Simulation summary

At the rev-vdW-DF2 level, Pt(CH3)2(CO)/PtSi(011), Si-terminated, axes b < a < c (remark: some starts fell apart, so it may be short-lived) shows a smallest bond length between Pt of the adsorbate and Si of the surface of 2.36 Å, a nearest-neighbour distance from adsorbate Pt to surface Pt of 2.89 Å, a longest Pt–C bond in the adsorbed species of 2.17 Å and a C–O bond distance in the adsorbate of 1.15 Å.